Computed values

At the r²SCAN level, N adatom on Os2Al3-type Ru2Al3(110), one per surface cell (slab cell with in-plane area A = 155 Å^2) shows a d(Al–N), mean over bonds between added atoms and substrate of 2.10 Å and a d(Ru–N), mean over bonds between added atoms and substrate of 1.84 Å.